Computed values

CsVCl6 (F-43m); MACE-MPA-0 (machine-learned potential); min. optical phonon freq. at Γ (imag. as negative): 27.64 cm-1
BeTe₄Zn₃ (#160); HSE06; min. optical phonon freq. at Γ (imag. as negative): 37.46 cm-1
C15 Co₂Ti; EAM (force field); min. optical phonon freq. at Γ (imag. as negative): 64.55 cm-1
LiPSn (#186); PBEsol; min. optical phonon freq. at Γ (imag. as negative): 65.17 cm-1
CsTe₃V (#20); r2SCAN; min. optical phonon freq. at Γ (imag. as negative): 31.92 cm-1
Mg₂Se₄TeZn₃ (#160), -3.6% uniaxial strain along [1-100]; PBEsol; min. optical phonon freq. at Γ (imag. as negative): 20.68 cm-1
Nb₂Pt (#140), at 9 GPa; PBEsol; min. optical phonon freq. at Γ (imag. as negative): 88.55 cm-1
Ir₃Li₃Si₂SnTi₃ (#44); HSE06; min. optical phonon freq. at Γ (imag. as negative): 103.5 cm-1
LiAgZnSiSe3Te (P1); HSE06; min. optical phonon freq. at Γ (imag. as negative): 48.98 cm-1
C₂Zr₃ (#12); PBEsol; min. optical phonon freq. at Γ (imag. as negative): 182.1 cm-1; electron-phonon coupling parameter: 0.264; electron MFP at 300 K: 8.831 nm
Mg₄PbSeTe₄ (#139); r2SCAN; min. optical phonon freq. at Γ (imag. as negative): 33.49 cm-1
AsGa₂P (#156); PBEsol; min. optical phonon freq. at Γ (imag. as negative): 63.88 cm-1; mean phonon thermal conductivity κ_ph at a temperature of 300 K: 35.77 W/m-K; in-plane (⊥ c) lattice thermal conductivity at 300 K: 38.01 W/m-K; c-axis component of the lattice thermal conductivity tensor at 300 K: 31.27 W/m-K; isotropic average of the lattice thermal conductivity tensor at 300 K in the absence of isotopic disorder: 36.71 W/m-K [observed: GaP0.5As0.5 (alloy, F-43m): thermal conductivity = 0.14 W/(cm K) (polycrystal, 273 K, Te-, Se- or Si-doped, n = 2-4e18 cm-3)]